DFT results

Formula & Symmetry & Case & Method & Remark & Result \\
\hline
amorphous SiO2 of low density & - & one Cl2 molecule, at one cell's bottleneck, in a ring of 10 Si and 10 O atoms, centred 2.81 Å from the nearest atom of the undisturbed glass, closest contact Cl to O 2.98 Å, at the transition state & r2SCAN+rVV10 & the glass is a bond-switching model & total Bader charge of the molecule 0.02 e; separation of the bonded atoms in the molecule 1.978 Å; Δr$_{max}$ of the host atoms 0.20 Å; glass strain energy 0.06 eV \\
LaAlO$_{3}$ in non-crystalline form & - & reaction La-O + HF → La-F + H-O of one molecule with one La-O bond, mean value for 3 representative bonds & r2SCAN on r2SCAN+rVV10 geometries & the same calculation in r2SCAN+rVV10 missed its lab check on reaction energies; a learned potential made the glass; the search is unsure in glasses with a metal; many such bonds gave no path & energy of reaction from the separated gas molecule and glass, negative when energetically favored -0.83 eV \\
β-Si$_{3}$N$_{4}$(0001) with 6.0 × 10¹⁴ cm⁻² OH and 6.0 × 10¹⁴ cm⁻² NH & - & reaction O-H* + Hf(NMe2)4 → O-Hf(NMe2)3* + HNMe2 (Hf(NMe2)4 = tetrakis(dimethylamido)hafnium) at a full inhibitor layer of (dimethylamino)trimethylsilane (bound by SiMe3(NMe2) + H* → SiC3H9* + C2H7N; 2.0 per nm²), 1.50 nm² surface unit cell & ωB97M-V//r2SCAN+rVV10 & not checked against measurements; the slab has a lower form & final-state energy with products adsorbed, relative to reactants at infinite separation -0.24 eV; energy of the separated products relative to the separated reactants -0.26 eV \\
diamond cubic Si & No. 227 & chromium–aluminum complex (Cr$_{i}$–Al$_{Si}$), charge 0, spin 5/2, about C3v symmetry, nucleus: Si with 4 Si at 2.32 to 2.36 Å, 4.83 Å from the atom with the most spin, mean of 3 alike & PBEsol on HSE06 geometries & the isotropic part lacks core polarization & isotropic part of the ²⁹Si hyperfine tensor -5.93 MHz; b(²⁹Si) (A∥ = a + 2b) -0.55 MHz \\
BaRu$_{2}$P$_{2}$ & No. 139 & crystal structure from r2SCAN & LAK + Boltzmann transport with a constant mean free path & the same calculation in r2SCAN missed its lab check & Hall carrier density at 295 K from the absolute value of the average Hall coefficient 2.84 ×10²² cm⁻³; carrier Hall mobility normalised to a mean free path of 1 nm at 295 K 0.931 cm²/Vs \\
chlorine substituting for oxygen in amorphous indium gallium zinc oxide (In:Ga:Zn = 4:2:3) & - & O site, original bond lengths Ga–O 1.82 Å, Zn–O 1.97 and 2.02 Å, In–O 2.26 Å, E$_{F}$ at the CBM, referenced to ½Cl$_{2}$ and ½O$_{2}$ & HISS & a learned potential made the glass; not checked against measurements; one site in one model; includes a lasting rearrangement of the glass & formation energy of the defect in the +1 charge state 2.36 eV; formation energy of the defect in the -1 charge state 3.51 eV \\
the reaction AlF* → Al* + F* on Ru(0001) & - & - & RPBE//rev-vdW-DF2 & - & forward activation barrier from the adsorbed reactant 2.05 eV; E$_{a}$,app (from the gas-phase reactant) -0.49 eV \\
Ti2TlC & P63/mmc & r2SCAN structure & LAK & - & specific Sharvin conductance, (0001) plane 0.157 ×10¹⁵ S/m²; specific Sharvin conductance, (10$\bar{1}$0) plane 0.444 ×10¹⁵ S/m²; specific Sharvin conductance, (11$\bar{2}$0) plane 0.425 ×10¹⁵ S/m²; specific Sharvin conductance, (10$\bar{1}$1) plane 0.438 ×10¹⁵ S/m² \\